Simulation summary

| Compound | System | Method | Remark | Binding energy per atom relative to isolated adatoms (positive = bound) [eV] | Reaction energy for cluster(N) → cluster(N−1) + isolated adatom, all adsorbed [eV] | per-atom energy with the bulk metal as zero [eV] | Binding energy per atom relative to free atoms (positive = bound) [eV] | Reaction energy for dissociation into adsorbed fragments of 3 and 2 atoms [eV] |
|---|---|---|---|---|---|---|---|---|
| nickel cluster (n = 5) on a monolayer WSe$_{2}$ support | lowest form found, unreacted with the surface | r²SCAN+rVV10 | this method missed its lab check; rests on an intact structure that is metastable against reacting with the surface | 0.24 | 0.58 | 2.01 | 2.83 | 0.71 |